Ni5AlSe2, neutral selenium on the nickel site (10-fold site) in a sheet, supercell size: 32 atoms, reference: pure elements | PBEsol | E_f 1.54 eV
AuCu4 (110) (space group I4/mmm), 3.8 Å thick film | PBEsol | electronic density of states near the Fermi level (within about 0.2 eV) 0.373 states/eV per atom